Simulation summary

crystal, symmetry, case, method, remark, ΔE_sub [eV]
W₃Se₂Te₄, P6̄m2, "substitutional I impurity at the Se site (I_Se), sublattice concentration 1/8", r2SCAN+rVV10, -, 1.6
HfTaNb₂C₄, R3m, "substitutional P impurity at the C site (P_C) (next to 3 Hf and 3 Nb), sublattice concentration 1/16", r2SCAN meta-GGA, -, 1.3
Ta₄Mo₂RuCo, R3̄m, "substitutional vanadium impurity at the Mo site, sublattice concentration 1/8", DFT (PBEsol), -, 0.3
Bi₃InSe₆, Cmc2₁, "substitutional Sn impurity at the In site (Sn_In), sublattice concentration 1/4", r2SCAN meta-GGA, -, 1.1
MnRuFeGa, R3m, "substitutional Zn impurity at the Ga site (Zn_Ga), sublattice concentration 1/8", PET-OMat-S (machine-learned potential), -, 0.9
Ba2Pd3AuIn4, C222, "La substituting for Ba, 1 in 6", MACE-MPA-0 (machine-learned potential), -, -0.1
Ba₂LaTaO₆, R3̄, "substitutional Cd impurity at the La site (Cd_La), sublattice concentration 1/4", PET-OMat-S (machine-learned potential), -, 6.1
Ga6Al2N5P3, Pm, "C substituting for P (site 1 of 3), 1 in 6", HSE06 hybrid DFT, doubtful, 1.9
Ca3Pt8In, Cm, "Na substituting for Ca (next to 4 Ca and 12 Pt), 1 in 9", r2SCAN meta-GGA, -, 1.4
Y2PdSe, R-3m, "Cl substituting for Se, 1 in 7", r2SCAN meta-GGA, -, 0.4
Sc₂S, P6₃mc, "substitutional Cl impurity at the S site (Cl_S), sublattice concentration 1/8", HSE06 hybrid DFT, -, 1.6
Sr₂Ag₃ZnAl₄, C222, "substitutional In impurity at the Ag site (In_Ag) (4-fold site), sublattice concentration 1/9", PET-OMat-S (machine-learned potential), -, -0.1
Pb₄SnSe₂Te₃, C2/m, "substitutional I impurity at the Te site (I_Te) (site 2 of 2), sublattice concentration 1/9", r2SCAN meta-GGA, -, 0.1
AlBiS₂, C2/m, "substitutional Sn impurity at the Al site (Sn_Al), sublattice concentration 1/8", rVV10, doubtful: it includes the strain energy of another functional's geometry, 2.3
CoNiCu₃Al₅, P4mm, "substitutional Zn impurity at the Al site (Zn_Al) (site 5 of 5), sublattice concentration 1/20", r2SCAN meta-GGA, -, 0.4
Mg₂InBi, Pmmn, "substitutional Cd impurity at the In site (Cd_In), sublattice concentration 1/8", PET-MAD-S 1.6 (machine-learned potential), -, 0.1